First-principles data

Ga2AlP3 (I-4m2, no. 119) by M08-HX => calculated smallest direct gap 4.526 eV
BaMgPF (P4/nmm, no. 129) by DD-r²SCANH => calculated smallest direct gap 3.035 eV